- gaseous CH3OO, name: methylperoxyl radical: r2SCAN-D4//ωB97X-D3(BJ) (remark: the ion is at best metastable) adiabatic ionisation potential (AIP) 10.01 eV
- gaseous CoF2Cl, name: chlorodifluorocobalt: CCSD(T)//ωB97X-D3(BJ) (remark: not checked against measurements; a ground state's spin is unsure) adiabatic ionisation potential (AIP) 11.95 eV
- gaseous ScHEt, name: ethylhydridoscandium: ωB97M-V//ωB97X-D3(BJ) (remark: not checked against measurements) adiabatic ionisation potential (AIP) 5.86 eV
- gaseous CF2CFCF2, name: pentafluoroallyl radical: r2SCAN-D4//ωB97X-D3(BJ) adiabatic ionisation potential (AIP) 7.78 eV